Computed values

- O interstitial near the amorphous SiO2/amorphous InGaZnO4 interface, 1.6 Å into the amorphous SiO2 from interface 2, bonded to 2 O at charge +2, bonded to 2 Si at charge -2: DFT-HSE06 (remark: one site in one model; one charge is only metastable; its depth differs with its charge; this method missed its lab check) Fermi level above the amorphous InGaZnO4 VBM at which charge states +2 and +1 have equal formation energy -0.66 eV, EC − Et (+2/+1, a-InGaZnO4) 3.29 eV, Fermi level above the amorphous SiO2 VBM at which charge states +2 and +1 have equal formation energy 0.39 eV, EC − Et (+2/+1, a-SiO2) 7.09 eV
- O vacancy with 2 added H atoms near the amorphous Al2O3/amorphous InGaZnO4 interface, 1.4 Å into the amorphous Al2O3 from interface 2: TASK (remark: one site in one model; the passivant doesn't stay bonded at the defect; includes a wider rearrangement of the stack; an unsure charge correction; the same calculation in HSE06 missed its lab check) Fermi level above the amorphous InGaZnO4 VBM at which charge states +4 and +2 have equal formation energy 1.57 eV